Relaxed structures from a DFT study of an adlayer of CH3O on Al/Cu-terminated η2-CuAl(001) (axes b < c < a)

They can include metastable forms and reference structures, such as a clean host or a free molecule. Learned potentials proposed many of the starting structures, and made any amorphous part.

A slab (Al60C5Cu55H15O5), relaxed in rev-vdW-DF2 with the first 80 atoms held:
140
Lattice="11.861 0 0 -5.7262 10.3872 0 0 0 30" pbc="T T F"
Al 3.222 1.439 6
Cu 5.719 1.651 6.026
Al -0.295 3.516 6
Cu 2.202 3.728 6.026
Al 8.048 5.594 6
Cu -1.315 5.806 6.026
Al 4.531 7.671 6
Cu 7.028 7.883 6.026
Al 1.013 9.749 6
Cu 3.511 9.961 6.026
Al 8.217 1.863 6.053
Al 4.699 3.94 6.053
Al 1.182 6.018 6.053
Al -2.335 8.095 6.053
Al 6.008 10.173 6.053
Cu 1.074 1.818 7.314
Cu 9.417 3.895 7.314
Cu 5.9 5.973 7.314
Cu 2.382 8.05 7.314
Cu -1.135 10.128 7.314
Cu 10.333 1.429 7.399
Cu 6.815 3.507 7.399
Cu 3.298 5.584 7.399
Cu -0.219 7.662 7.399
Cu -3.737 9.739 7.399
Al 5.745 1.694 8.638
Al 2.228 3.772 8.638
Al -1.29 5.849 8.638
Al 7.054 7.926 8.638
Al 3.536 10.004 8.638
Al 2.954 0.985 8.86
Al -0.563 3.063 8.86
Al 7.78 5.14 8.86
Al 4.263 7.217 8.86
Al 0.745 9.295 8.86
Al 0.163 0.276 9.083
Al 8.507 2.353 9.083
Al 4.989 4.431 9.083
Al 1.472 6.508 9.083
Al -2.046 8.586 9.083
Cu 7.436 0.541 10.321
Cu 3.919 2.618 10.321
Cu 0.401 4.696 10.321
Cu -3.116 6.773 10.321
Cu 5.227 8.851 10.321
Cu 4.834 0.152 10.406
Cu 1.317 2.229 10.406
Cu -2.201 4.307 10.406
Cu 6.143 6.384 10.406
Cu 2.625 8.462 10.406
Al 9.552 0.107 11.668
Cu 0.189 0.319 11.694
Al 2.686 0.531 11.72
Al 6.035 2.185 11.668
Cu 8.532 2.397 11.694
Al -0.832 2.608 11.72
Al 2.517 4.262 11.668
Cu 5.015 4.474 11.694
Al 7.512 4.686 11.72
Al -1 6.34 11.668
Cu 1.497 6.551 11.694
Al 3.995 6.763 11.72
Al -4.518 8.417 11.668
Cu -2.02 8.629 11.694
Al 0.477 8.841 11.72
Cu 7.404 0.486 12.982
Cu 3.886 2.564 12.982
Cu 0.369 4.641 12.982
Cu -3.148 6.718 12.982
Cu 5.195 8.796 12.982
Cu 4.802 0.097 13.067
Cu 1.284 2.175 13.067
Cu -2.233 4.252 13.067
Cu 6.111 6.33 13.067
Cu 2.593 8.407 13.067
Al 0.214 0.362 14.305
Al 8.557 2.44 14.305
Al 5.04 4.517 14.305
Al 1.523 6.595 14.305
Al -1.995 8.672 14.305
Al 2.233 3.839 14.545
Al -1.215 5.925 14.502
Al 3.567 10.116 14.504
Al 2.955 0.991 14.618
Al 5.807 1.688 14.565
Al 7.006 7.863 14.665
Al 0.788 9.3 14.748
Al -0.568 3.102 14.76
Al 7.845 5.157 14.761
Al 4.242 7.282 14.766
Cu 4.108 2.93 15.902
Cu -3.808 9.617 15.901
Cu 6.68 3.416 15.991
Cu 3.239 5.475 16.027
Cu -2.919 7.132 16.031
Cu 10.272 1.253 16.123
Cu -0.33 7.51 16.111
Cu 5.446 9.206 16.052
Cu 7.671 0.962 16.225
Cu 0.665 5.084 16.154
Al 8.869 3.144 17.041
Cu 3.023 1.09 17.077
Al 3.235 9.289 17.104
Al -1.58 5.454 17.237
Cu 7.24 5.633 17.189
Cu 5.024 6.961 17.189
Cu 0.724 9.456 17.249
Cu -0.441 3.157 17.276
Al 0.56 0.784 17.416
Al 2.114 3.429 17.44
Al -1.807 9.132 17.402
Al 5.478 1.422 17.469
Al 1.738 6.984 17.532
Al 4.932 4.387 17.79
Al 7.236 8.252 17.848
O 5.59 2.787 18.781
O 3.262 4.138 18.756
O -2.918 8.42 18.766
O -5.24 9.865 18.799
O 1.552 6.67 19.242
H 7.536 3.224 19.424
H 4.664 9.566 19.49
C 6.583 2.805 19.807
C 5.659 9.885 19.858
C 3.116 3.795 20.143
H 3.434 6.852 20.14
H 6.769 1.78 20.165
C -2.737 8.683 20.166
H 11.303 0.52 20.26
H 3.308 2.72 20.3
C 2.374 7.157 20.271
H 2.357 8.265 20.329
H -1.675 8.55 20.425
H -3.05 9.712 20.41
H 2.095 4.048 20.465
H 6.241 3.43 20.647
H 3.829 4.383 20.742
H 5.972 9.198 20.661
H -3.336 7.969 20.752
H 2.025 6.763 21.243

A slab (Al60C5Cu55H15O5), relaxed in rev-vdW-DF2 with the first 80 atoms held:
140
Lattice="11.861 0 0 -5.7262 10.3872 0 0 0 30" pbc="T T F"
Al 3.222 1.439 6
Cu 5.719 1.651 6.026
Al -0.295 3.516 6
Cu 2.202 3.728 6.026
Al 8.048 5.594 6
Cu -1.315 5.806 6.026
Al 4.531 7.671 6
Cu 7.028 7.883 6.026
Al 1.013 9.749 6
Cu 3.511 9.961 6.026
Al 8.217 1.863 6.053
Al 4.699 3.94 6.053
Al 1.182 6.018 6.053
Al -2.335 8.095 6.053
Al 6.008 10.173 6.053
Cu 1.074 1.818 7.314
Cu 9.417 3.895 7.314
Cu 5.9 5.973 7.314
Cu 2.382 8.05 7.314
Cu -1.135 10.128 7.314
Cu 10.333 1.429 7.399
Cu 6.815 3.507 7.399
Cu 3.298 5.584 7.399
Cu -0.219 7.662 7.399
Cu -3.737 9.739 7.399
Al 5.745 1.694 8.638
Al 2.228 3.772 8.638
Al -1.29 5.849 8.638
Al 7.054 7.926 8.638
Al 3.536 10.004 8.638
Al 2.954 0.985 8.86
Al -0.563 3.063 8.86
Al 7.78 5.14 8.86
Al 4.263 7.217 8.86
Al 0.745 9.295 8.86
Al 0.163 0.276 9.083
Al 8.507 2.353 9.083
Al 4.989 4.431 9.083
Al 1.472 6.508 9.083
Al -2.046 8.586 9.083
Cu 7.436 0.541 10.321
Cu 3.919 2.618 10.321
Cu 0.401 4.696 10.321
Cu -3.116 6.773 10.321
Cu 5.227 8.851 10.321
Cu 4.834 0.152 10.406
Cu 1.317 2.229 10.406
Cu -2.201 4.307 10.406
Cu 6.143 6.384 10.406
Cu 2.625 8.462 10.406
Al 9.552 0.107 11.668
Cu 0.189 0.319 11.694
Al 2.686 0.531 11.72
Al 6.035 2.185 11.668
Cu 8.532 2.397 11.694
Al -0.832 2.608 11.72
Al 2.517 4.262 11.668
Cu 5.015 4.474 11.694
Al 7.512 4.686 11.72
Al -1 6.34 11.668
Cu 1.497 6.551 11.694
Al 3.995 6.763 11.72
Al -4.518 8.417 11.668
Cu -2.02 8.629 11.694
Al 0.477 8.841 11.72
Cu 7.404 0.486 12.982
Cu 3.886 2.564 12.982
Cu 0.369 4.641 12.982
Cu -3.148 6.718 12.982
Cu 5.195 8.796 12.982
Cu 4.802 0.097 13.067
Cu 1.284 2.175 13.067
Cu -2.233 4.252 13.067
Cu 6.111 6.33 13.067
Cu 2.593 8.407 13.067
Al 0.214 0.362 14.305
Al 8.557 2.44 14.305
Al 5.04 4.517 14.305
Al 1.523 6.595 14.305
Al -1.995 8.672 14.305
Al 3.567 10.12 14.507
Al 2.961 0.995 14.621
Al 5.802 1.705 14.566
Al 2.21 3.824 14.556
Al -1.232 5.875 14.58
Al -0.546 3.073 14.734
Al 7.812 5.174 14.75
Al 7.026 7.858 14.677
Al 4.248 7.29 14.763
Al 0.796 9.313 14.762
Cu 4.106 2.944 15.914
Cu -3.806 9.63 15.9
Cu 6.69 3.43 15.996
Cu 3.29 5.427 15.99
Cu 5.455 9.217 16.042
Cu 10.261 1.274 16.127
Cu -2.895 7.103 16.066
Cu -0.333 7.534 16.097
Cu 7.664 1.013 16.237
Cu 0.68 5.117 16.202
Al 8.93 3.301 16.988
Cu 3.008 1.116 17.082
Al 1.976 7.177 17.077
Cu -0.406 3.166 17.233
Cu 7.141 5.709 17.167
Cu 4.92 7.032 17.207
Al 3.315 9.517 17.202
Cu 0.772 9.46 17.277
Al 0.549 0.789 17.41
Al -1.796 9.165 17.403
Al 5.464 1.419 17.47
Al 2.127 3.462 17.475
Al -1.474 5.573 17.557
Al 4.956 4.397 17.797
Al 7.246 8.27 17.847
O -2.925 8.49 18.745
O 5.604 2.787 18.774
O 3.283 4.198 18.793
O -5.246 9.877 18.8
O -1.307 6.024 19.237
H 7.549 3.276 19.391
H 4.692 9.554 19.568
H 0.723 6.275 19.676
C 6.622 2.81 19.781
C 5.692 9.909 19.89
H 6.851 1.782 20.101
C -0.205 5.8 20.07
C 3.21 3.809 20.175
H 0.01 4.72 20.2
C -2.704 8.576 20.159
H 11.321 0.555 20.261
H 3.509 2.755 20.303
H -1.623 8.588 20.358
H 2.178 3.943 20.534
H 6.276 3.395 20.647
H -3.164 9.498 20.555
H -3.135 7.691 20.651
H 6.049 9.258 20.703
H 3.877 4.452 20.77
H -0.398 6.231 21.07

A slab (Al60C7Cu55H21O7), relaxed in rev-vdW-DF2 with the first 80 atoms held:
150
Lattice="11.861 0 0 -5.7262 10.3872 0 0 0 30" pbc="T T F"
Al 3.222 1.439 6
Cu 5.719 1.651 6.026
Al -0.295 3.516 6
Cu 2.202 3.728 6.026
Al 8.048 5.594 6
Cu -1.315 5.806 6.026
Al 4.531 7.671 6
Cu 7.028 7.883 6.026
Al 1.013 9.749 6
Cu 3.511 9.961 6.026
Al 8.217 1.863 6.053
Al 4.699 3.94 6.053
Al 1.182 6.018 6.053
Al -2.335 8.095 6.053
Al 6.008 10.173 6.053
Cu 1.074 1.818 7.314
Cu 9.417 3.895 7.314
Cu 5.9 5.973 7.314
Cu 2.382 8.05 7.314
Cu -1.135 10.128 7.314
Cu 10.333 1.429 7.399
Cu 6.815 3.507 7.399
Cu 3.298 5.584 7.399
Cu -0.219 7.662 7.399
Cu -3.737 9.739 7.399
Al 5.745 1.694 8.638
Al 2.228 3.772 8.638
Al -1.29 5.849 8.638
Al 7.054 7.926 8.638
Al 3.536 10.004 8.638
Al 2.954 0.985 8.86
Al -0.563 3.063 8.86
Al 7.78 5.14 8.86
Al 4.263 7.217 8.86
Al 0.745 9.295 8.86
Al 0.163 0.276 9.083
Al 8.507 2.353 9.083
Al 4.989 4.431 9.083
Al 1.472 6.508 9.083
Al -2.046 8.586 9.083
Cu 7.436 0.541 10.321
Cu 3.919 2.618 10.321
Cu 0.401 4.696 10.321
Cu -3.116 6.773 10.321
Cu 5.227 8.851 10.321
Cu 4.834 0.152 10.406
Cu 1.317 2.229 10.406
Cu -2.201 4.307 10.406
Cu 6.143 6.384 10.406
Cu 2.625 8.462 10.406
Al 9.552 0.107 11.668
Cu 0.189 0.319 11.694
Al 2.686 0.531 11.72
Al 6.035 2.185 11.668
Cu 8.532 2.397 11.694
Al -0.832 2.608 11.72
Al 2.517 4.262 11.668
Cu 5.015 4.474 11.694
Al 7.512 4.686 11.72
Al -1 6.34 11.668
Cu 1.497 6.551 11.694
Al 3.995 6.763 11.72
Al -4.518 8.417 11.668
Cu -2.02 8.629 11.694
Al 0.477 8.841 11.72
Cu 7.404 0.486 12.982
Cu 3.886 2.564 12.982
Cu 0.369 4.641 12.982
Cu -3.148 6.718 12.982
Cu 5.195 8.796 12.982
Cu 4.802 0.097 13.067
Cu 1.284 2.175 13.067
Cu -2.233 4.252 13.067
Cu 6.111 6.33 13.067
Cu 2.593 8.407 13.067
Al 0.214 0.362 14.305
Al 8.557 2.44 14.305
Al 5.04 4.517 14.305
Al 1.523 6.595 14.305
Al -1.995 8.672 14.305
Al 2.207 3.824 14.535
Al 3.577 10.103 14.513
Al 2.948 0.969 14.61
Al 5.805 1.691 14.564
Al -1.238 5.894 14.568
Al -0.548 3.075 14.721
Al 4.239 7.272 14.722
Al 0.785 9.307 14.729
Al 7.838 5.176 14.775
Al 6.992 7.802 14.768
Cu 4.094 2.932 15.869
Cu 6.674 3.43 15.997
Cu 3.209 5.43 15.987
Cu -3.804 9.592 15.978
Cu 10.274 1.264 16.108
Cu -2.87 7.134 16.082
Cu -0.285 7.514 16.11
Cu 5.482 9.226 16.092
Cu 7.701 1.006 16.216
Cu 0.652 5.118 16.163
Cu 3.016 1.123 17.043
Al 8.922 3.249 16.988
Cu 7.011 5.721 17.099
Cu -0.466 3.212 17.215
Cu 4.585 7.09 17.157
Al 3.313 9.405 17.177
Cu 0.843 9.463 17.215
Al -1.623 9.243 17.331
Al 0.547 0.918 17.379
Al 5.488 1.411 17.428
Al 2.076 3.449 17.42
Al -1.476 5.587 17.531
Al 1.84 7.017 17.52
Al 4.865 4.358 17.777
Al -4.259 8.706 18.195
O 5.57 2.748 18.758
O 3.216 4.103 18.771
O 6.851 7.22 18.788
O -2.557 8.82 18.901
O -5.115 10.193 18.935
O -1.68 5.916 19.234
O 1.626 6.735 19.238
H 7.471 3.359 19.396
H 4.94 9.489 19.727
C 6.591 2.79 19.758
H 6.914 1.766 20.007
C 5.757 10.189 19.977
H 11.066 0.815 20.081
C 3.083 3.663 20.129
H -1.161 4.078 20.106
H 3.552 6.687 20.057
C 6.943 6.654 20.093
H 3.276 2.58 20.211
H 6.154 5.888 20.202
H 7.928 6.18 20.238
C 2.533 7.091 20.245
H -1.005 8.327 20.184
C -1.998 8.798 20.224
C -1.13 5.172 20.297
H 2.633 8.193 20.345
H 2.063 3.888 20.478
H -0.077 5.458 20.47
H -1.916 9.831 20.603
H 6.204 3.28 20.666
H 3.799 4.208 20.764
H 6.78 7.419 20.874
H -2.64 8.207 20.889
H 6.224 9.888 20.927
H -1.706 5.367 21.222
H 2.186 6.696 21.218

A slab (Al60C7Cu55H21O7), relaxed in rev-vdW-DF2 with the first 80 atoms held:
150
Lattice="11.861 0 0 -5.7262 10.3872 0 0 0 30" pbc="T T F"
Al 3.222 1.439 6
Cu 5.719 1.651 6.026
Al -0.295 3.516 6
Cu 2.202 3.728 6.026
Al 8.048 5.594 6
Cu -1.315 5.806 6.026
Al 4.531 7.671 6
Cu 7.028 7.883 6.026
Al 1.013 9.749 6
Cu 3.511 9.961 6.026
Al 8.217 1.863 6.053
Al 4.699 3.94 6.053
Al 1.182 6.018 6.053
Al -2.335 8.095 6.053
Al 6.008 10.173 6.053
Cu 1.074 1.818 7.314
Cu 9.417 3.895 7.314
Cu 5.9 5.973 7.314
Cu 2.382 8.05 7.314
Cu -1.135 10.128 7.314
Cu 10.333 1.429 7.399
Cu 6.815 3.507 7.399
Cu 3.298 5.584 7.399
Cu -0.219 7.662 7.399
Cu -3.737 9.739 7.399
Al 5.745 1.694 8.638
Al 2.228 3.772 8.638
Al -1.29 5.849 8.638
Al 7.054 7.926 8.638
Al 3.536 10.004 8.638
Al 2.954 0.985 8.86
Al -0.563 3.063 8.86
Al 7.78 5.14 8.86
Al 4.263 7.217 8.86
Al 0.745 9.295 8.86
Al 0.163 0.276 9.083
Al 8.507 2.353 9.083
Al 4.989 4.431 9.083
Al 1.472 6.508 9.083
Al -2.046 8.586 9.083
Cu 7.436 0.541 10.321
Cu 3.919 2.618 10.321
Cu 0.401 4.696 10.321
Cu -3.116 6.773 10.321
Cu 5.227 8.851 10.321
Cu 4.834 0.152 10.406
Cu 1.317 2.229 10.406
Cu -2.201 4.307 10.406
Cu 6.143 6.384 10.406
Cu 2.625 8.462 10.406
Al 9.552 0.107 11.668
Cu 0.189 0.319 11.694
Al 2.686 0.531 11.72
Al 6.035 2.185 11.668
Cu 8.532 2.397 11.694
Al -0.832 2.608 11.72
Al 2.517 4.262 11.668
Cu 5.015 4.474 11.694
Al 7.512 4.686 11.72
Al -1 6.34 11.668
Cu 1.497 6.551 11.694
Al 3.995 6.763 11.72
Al -4.518 8.417 11.668
Cu -2.02 8.629 11.694
Al 0.477 8.841 11.72
Cu 7.404 0.486 12.982
Cu 3.886 2.564 12.982
Cu 0.369 4.641 12.982
Cu -3.148 6.718 12.982
Cu 5.195 8.796 12.982
Cu 4.802 0.097 13.067
Cu 1.284 2.175 13.067
Cu -2.233 4.252 13.067
Cu 6.111 6.33 13.067
Cu 2.593 8.407 13.067
Al 0.214 0.362 14.305
Al 8.557 2.44 14.305
Al 5.04 4.517 14.305
Al 1.523 6.595 14.305
Al -1.995 8.672 14.305
Al 2.207 3.821 14.536
Al 3.578 10.106 14.511
Al 2.949 0.97 14.606
Al 5.806 1.689 14.563
Al -1.236 5.893 14.573
Al -0.547 3.075 14.72
Al 4.24 7.273 14.72
Al 0.784 9.307 14.733
Al 7.838 5.178 14.772
Al 6.997 7.803 14.763
Cu 4.094 2.926 15.867
Cu 6.677 3.425 15.993
Cu 3.216 5.43 15.98
Cu -3.804 9.594 15.965
Cu 10.269 1.272 16.108
Cu -2.867 7.135 16.097
Cu -0.281 7.512 16.118
Cu 5.485 9.228 16.093
Cu 7.698 1.005 16.217
Cu 0.663 5.116 16.161
Cu 3.019 1.114 17.039
Al 8.923 3.274 16.987
Cu 7.033 5.696 17.109
Cu 4.604 7.089 17.149
Cu -0.466 3.22 17.215
Al 3.313 9.409 17.17
Cu 0.844 9.454 17.223
Al 0.545 0.923 17.376
Al 5.488 1.402 17.43
Al 2.077 3.433 17.427
Al -1.633 9.226 17.356
Al 1.892 7.001 17.526
Al -1.446 5.607 17.55
Al 4.883 4.345 17.766
Al -4.314 8.696 18.157
O 3.236 4.099 18.736
O 5.571 2.732 18.763
O 6.821 7.208 18.781
O -2.624 8.842 18.903
O -5.145 10.188 18.927
O 1.786 6.649 19.236
O -1.569 5.943 19.268
H 7.486 3.321 19.382
H 4.893 9.479 19.677
C 6.596 2.777 19.759
C 5.703 10.182 19.944
H 11.006 0.807 20.038
H 6.901 1.753 20.03
H -1.454 4.004 20.068
C 6.964 6.675 20.097
H 1.742 8.57 20.076
C 3.084 3.974 20.154
H 6.206 5.885 20.242
H 7.968 6.24 20.23
C -1.175 5.056 20.29
C 1.423 7.524 20.272
C -2.225 8.984 20.272
H -1.293 9.569 20.318
H 2.014 3.971 20.407
H -0.08 5.086 20.444
H 0.327 7.532 20.421
H 3.553 3.04 20.506
H 3.549 4.842 20.647
H 6.221 3.295 20.656
H -2.051 7.989 20.703
H -3.007 9.521 20.832
H 6.795 7.452 20.864
H 6.146 9.882 20.906
H -1.666 5.341 21.24
H 1.896 7.2 21.219

A slab (Al60C7Cu55H21O7), relaxed in rev-vdW-DF2 with the first 80 atoms held:
150
Lattice="11.861 0 0 -5.7262 10.3872 0 0 0 30" pbc="T T F"
Al 3.222 1.439 6
Cu 5.719 1.651 6.026
Al -0.295 3.516 6
Cu 2.202 3.728 6.026
Al 8.048 5.594 6
Cu -1.315 5.806 6.026
Al 4.531 7.671 6
Cu 7.028 7.883 6.026
Al 1.013 9.749 6
Cu 3.511 9.961 6.026
Al 8.217 1.863 6.053
Al 4.699 3.94 6.053
Al 1.182 6.018 6.053
Al -2.335 8.095 6.053
Al 6.008 10.173 6.053
Cu 1.074 1.818 7.314
Cu 9.417 3.895 7.314
Cu 5.9 5.973 7.314
Cu 2.382 8.05 7.314
Cu -1.135 10.128 7.314
Cu 10.333 1.429 7.399
Cu 6.815 3.507 7.399
Cu 3.298 5.584 7.399
Cu -0.219 7.662 7.399
Cu -3.737 9.739 7.399
Al 5.745 1.694 8.638
Al 2.228 3.772 8.638
Al -1.29 5.849 8.638
Al 7.054 7.926 8.638
Al 3.536 10.004 8.638
Al 2.954 0.985 8.86
Al -0.563 3.063 8.86
Al 7.78 5.14 8.86
Al 4.263 7.217 8.86
Al 0.745 9.295 8.86
Al 0.163 0.276 9.083
Al 8.507 2.353 9.083
Al 4.989 4.431 9.083
Al 1.472 6.508 9.083
Al -2.046 8.586 9.083
Cu 7.436 0.541 10.321
Cu 3.919 2.618 10.321
Cu 0.401 4.696 10.321
Cu -3.116 6.773 10.321
Cu 5.227 8.851 10.321
Cu 4.834 0.152 10.406
Cu 1.317 2.229 10.406
Cu -2.201 4.307 10.406
Cu 6.143 6.384 10.406
Cu 2.625 8.462 10.406
Al 9.552 0.107 11.668
Cu 0.189 0.319 11.694
Al 2.686 0.531 11.72
Al 6.035 2.185 11.668
Cu 8.532 2.397 11.694
Al -0.832 2.608 11.72
Al 2.517 4.262 11.668
Cu 5.015 4.474 11.694
Al 7.512 4.686 11.72
Al -1 6.34 11.668
Cu 1.497 6.551 11.694
Al 3.995 6.763 11.72
Al -4.518 8.417 11.668
Cu -2.02 8.629 11.694
Al 0.477 8.841 11.72
Cu 7.404 0.486 12.982
Cu 3.886 2.564 12.982
Cu 0.369 4.641 12.982
Cu -3.148 6.718 12.982
Cu 5.195 8.796 12.982
Cu 4.802 0.097 13.067
Cu 1.284 2.175 13.067
Cu -2.233 4.252 13.067
Cu 6.111 6.33 13.067
Cu 2.593 8.407 13.067
Al 0.214 0.362 14.305
Al 8.557 2.44 14.305
Al 5.04 4.517 14.305
Al 1.523 6.595 14.305
Al -1.995 8.672 14.305
Al 5.796 1.721 14.545
Al 2.964 1.004 14.609
Al 2.227 3.83 14.566
Al -1.249 5.884 14.575
Al 7.034 7.912 14.629
Al 3.554 10.056 14.575
Al -0.545 3.081 14.717
Al 4.282 7.239 14.729
Al 0.751 9.312 14.709
Al 7.792 5.191 14.774
Cu -3.797 9.648 15.894
Cu 4.142 2.978 15.98
Cu 6.681 3.405 16.011
Cu 10.252 1.286 16.086
Cu 3.304 5.405 16.062
Cu -2.919 7.165 16.106
Cu -0.32 7.515 16.077
Cu 5.479 9.262 16.101
Cu 7.676 0.97 16.175
Cu 0.671 5.135 16.202
Cu 3.018 1.127 17.039
Al 8.89 3.205 17.055
Al 2.024 7.233 17.095
Cu -0.478 3.214 17.207
Cu 4.568 7.319 17.192
Cu 0.819 9.405 17.197
Cu 7.588 5.483 17.291
Al 0.547 0.893 17.375
Al 5.493 1.262 17.407
Al -1.735 9.193 17.375
Al 2.042 3.431 17.462
Al -1.546 5.573 17.573
Al 3.381 9.717 17.57
Al -4.547 8.458 17.933
Al 4.851 4.012 18.079
O 5.884 5.299 18.742
O -2.82 8.649 18.8
O -5.191 10.069 18.805
O 5.553 2.433 18.88
O 3.165 3.955 18.938
O -1.284 6.023 19.24
O 3.51 10.157 19.263
H 7.388 3.162 19.582
H 0.77 6.193 19.601
H 7.104 1.413 19.833
C 6.625 2.404 19.84
C -0.166 5.782 20.044
H 6.308 6.849 20.043
C 5.846 5.843 20.055
C 0.317 0.015 20.182
H 3.207 2.268 20.19
C 2.982 3.348 20.233
H 0.002 4.698 20.211
C -2.445 8.576 20.182
H 11.254 0.605 20.268
H -1.35 8.511 20.258
H 2.097 8.983 20.273
H 4.806 5.957 20.41
C 3.141 9.351 20.355
H 3.795 8.46 20.457
H 1.174 0.589 20.576
H 1.94 3.493 20.553
H -2.872 7.669 20.634
H -2.795 9.473 20.717
H 6.222 2.619 20.842
H 6.412 5.215 20.765
H 6.336 9.479 20.771
H 3.651 3.829 20.962
H -0.303 6.26 21.032
H 3.22 9.935 21.29

A slab (Al60C10Cu55H30O10), relaxed in rev-vdW-DF2 with the first 80 atoms held:
165
Lattice="11.861 0 0 -5.7262 10.3872 0 0 0 30" pbc="T T F"
Al 3.222 1.439 6
Cu 5.719 1.651 6.026
Al -0.295 3.516 6
Cu 2.202 3.728 6.026
Al 8.048 5.594 6
Cu -1.315 5.806 6.026
Al 4.531 7.671 6
Cu 7.028 7.883 6.026
Al 1.013 9.749 6
Cu 3.511 9.961 6.026
Al 8.217 1.863 6.053
Al 4.699 3.94 6.053
Al 1.182 6.018 6.053
Al -2.335 8.095 6.053
Al 6.008 10.173 6.053
Cu 1.074 1.818 7.314
Cu 9.417 3.895 7.314
Cu 5.9 5.973 7.314
Cu 2.382 8.05 7.314
Cu -1.135 10.128 7.314
Cu 10.333 1.429 7.399
Cu 6.815 3.507 7.399
Cu 3.298 5.584 7.399
Cu -0.219 7.662 7.399
Cu -3.737 9.739 7.399
Al 5.745 1.694 8.638
Al 2.228 3.772 8.638
Al -1.29 5.849 8.638
Al 7.054 7.926 8.638
Al 3.536 10.004 8.638
Al 2.954 0.985 8.86
Al -0.563 3.063 8.86
Al 7.78 5.14 8.86
Al 4.263 7.217 8.86
Al 0.745 9.295 8.86
Al 0.163 0.276 9.083
Al 8.507 2.353 9.083
Al 4.989 4.431 9.083
Al 1.472 6.508 9.083
Al -2.046 8.586 9.083
Cu 7.436 0.541 10.321
Cu 3.919 2.618 10.321
Cu 0.401 4.696 10.321
Cu -3.116 6.773 10.321
Cu 5.227 8.851 10.321
Cu 4.834 0.152 10.406
Cu 1.317 2.229 10.406
Cu -2.201 4.307 10.406
Cu 6.143 6.384 10.406
Cu 2.625 8.462 10.406
Al 9.552 0.107 11.668
Cu 0.189 0.319 11.694
Al 2.686 0.531 11.72
Al 6.035 2.185 11.668
Cu 8.532 2.397 11.694
Al -0.832 2.608 11.72
Al 2.517 4.262 11.668
Cu 5.015 4.474 11.694
Al 7.512 4.686 11.72
Al -1 6.34 11.668
Cu 1.497 6.551 11.694
Al 3.995 6.763 11.72
Al -4.518 8.417 11.668
Cu -2.02 8.629 11.694
Al 0.477 8.841 11.72
Cu 7.404 0.486 12.982
Cu 3.886 2.564 12.982
Cu 0.369 4.641 12.982
Cu -3.148 6.718 12.982
Cu 5.195 8.796 12.982
Cu 4.802 0.097 13.067
Cu 1.284 2.175 13.067
Cu -2.233 4.252 13.067
Cu 6.111 6.33 13.067
Cu 2.593 8.407 13.067
Al 0.214 0.362 14.305
Al 8.557 2.44 14.305
Al 5.04 4.517 14.305
Al 1.523 6.595 14.305
Al -1.995 8.672 14.305
Al 2.294 3.792 14.543
Al 2.928 1 14.605
Al 5.76 1.742 14.641
Al -1.31 5.867 14.578
Al 4.296 7.244 14.635
Al 7.07 7.941 14.6
Al -0.527 3.02 14.7
Al 7.779 5.192 14.669
Al 0.705 9.373 14.694
Al 3.508 9.993 14.697
Cu 0.596 4.981 15.942
Cu 3.354 5.442 15.952
Cu -0.295 7.564 15.983
Cu -3.813 9.635 16.007
Cu 10.315 1.27 16.145
Cu 6.709 3.494 16.056
Cu -2.898 7.172 16.084
Cu 5.477 9.152 16.128
Cu 7.659 0.96 16.245
Cu 4.155 3.019 16.161
Al 5.905 6.06 16.764
Cu 1.53 8.918 16.922
Cu 3.241 0.998 16.984
Cu -1.189 3.51 17.014
Cu 8.524 4.862 16.989
Cu 3.673 7.644 16.974
Al 2.054 3.572 17.387
Al 0.462 0.748 17.542
Al -1.207 5.894 17.54
Al -1.558 9.084 17.564
Al 5.575 1.202 17.651
Al 1.555 6.474 17.696
Al 3.586 10.021 17.724
Al -4.351 8.431 18.012
Al 8.077 2.693 18.128
O 1.228 2.249 18.472
O 6.539 6.91 18.451
O 2.283 4.925 18.693
O -0.474 10.081 18.791
O 6.354 2.284 18.924
O -0.014 6.406 18.925
O -2.716 8.309 18.933
O -5.058 9.858 18.989
H 4.013 5.954 19.225
H 4.095 4.178 19.412
H 6.423 5.076 19.426
H -1.112 3.289 19.498
C 3.443 5.058 19.526
O 3.631 9.975 19.496
H 7.981 5.907 19.618
C 6.89 6.06 19.567
O 8.744 2.767 19.748
H 0.549 8.566 19.786
H 1.365 10.159 19.786
C 1.653 2.162 19.852
C 0.395 9.649 19.863
H 2.418 1.376 19.96
H 4.356 8.073 19.994
H 2.603 8.265 20.135
C 10.048 2.812 20.222
H 2.076 3.122 20.165
C 6.001 2.361 20.311
H 0.458 4.865 20.267
C -0.008 5.86 20.253
C -2.504 8.485 20.341
C 3.564 8.8 20.264
H 10.421 1.79 20.424
C -5.396 9.804 20.389
H 0.786 1.942 20.485
H 5.006 1.912 20.459
H 6.517 6.509 20.503
H 11.286 0.006 20.568
H 5.968 3.414 20.632
H 3.136 5.164 20.582
H -1.041 5.77 20.622
H -1.56 8.007 20.627
H -2.451 9.555 20.599
H 6.257 8.763 20.673
H -0.07 9.887 20.833
H 6.751 1.843 20.924
H 0.558 6.531 20.922
H -3.32 8.015 20.907
H -4.565 10.177 21.002
H -1.765 3.389 21.168
H 3.672 9.048 21.337
